First-principles data

## Sb2Se2Te (C2/m)
HSE06+D3(BJ) results
calculated bandgap energy: 0.44 eV

## KNa4CuO2Se (P4/mmm)
HSE06 hybrid DFT results
calculated minimum vertical band gap: 2.916 eV

## RbNa4CuO2Se (P4/mmm)
DFT-LDA results
directionally averaged hole effective mass (harmonic mean): 0.720 m0

## Ir4Fe (R-3m)
r2SCAN meta-GGA results
crystal density: 19.75 g/cm³
mean NN distance: 2.651 angstrom
lattice constant a: 2.710 angstrom
unit-cell parameter c: 32.71 angstrom
avg. NN distance at the Fe site (12 neighbors): 2.665 angstrom

## Mg-Nb-Os-Ga compound MgNbOsGa (F-43m)
PET-MAD-S 1.6+D3(BJ) (machine-learned potential) results
incompressibility: 196 GPa

## francium silver chloride (Fr2AgCl5) (P4/mmm)
r2SCAN meta-GGA results
minimum optical phonon frequency ω_min at the Γ point (imaginary modes negative): 36.75 1/cm

## Fr3CsAt4 (Im-3m)
GGA-PBEsol results
polycrystalline P-wave velocity: 1.788 km s⁻¹
polycrystalline transverse sound velocity: 1.035 km s⁻¹
Debye characteristic temperature from elastic data: 92.46 K

## Ti-Nb-Al compound TiNb2Al9 (Fmmm)
r2SCAN meta-GGA results
DOS near E_F (about ±0.4 eV): 0.266 states/eV per atom

## Hg7S2Se2Te3 (R3m)
PET-OMat-S+D3(BJ) (machine-learned potential) results
formation energy per atom: -0.11 eV/atom

## yttrium scandium germanide (Y3ScGe4) (Cm)
GGA-PBEsol results
average volume per atom: 21.2 Å³ per atom

## lead(II) chloride (PbCl2) (P21/m), ε_biax = +1% in the (100) plane
DSH results
calculated bandgap energy: 5.35 eV
measured: unstrained PbCl2 (orthorhombic, Pnma): band gap 4.86 eV (5 K, from n=1 and n=2 excitons, assumed hydrogenic, exciton series)

## Hg6SeSTe4 (C2)
HSE06 hybrid DFT results
average volume per atom: 32.2 Å³ per atom

## Nb-V-Mo compound Nb3VMo4 (P4/mmm)
GGA-PBEsol results
average volume per atom: 15.7 Å³ per atom

## rubidium silver hafnium sulfide (Rb2Ag2HfS4) (C222)
AM05 results
remark: doubtful: it includes the strain energy of another functional's geometry
formation energy per atom: -0.99 eV/atom

## cesium potassium gold arsenide (CsKAuAs) (P21/m), pressure: 2 GPa
HSE06 hybrid DFT results
calculated bandgap energy: 1.42 eV

## CuNb2S5O (P1), +4.5% [010] uniaxial strain
GGA-PBEsol results
minimum optical phonon frequency ω_min at the Γ point (imaginary modes negative): 73.00 1/cm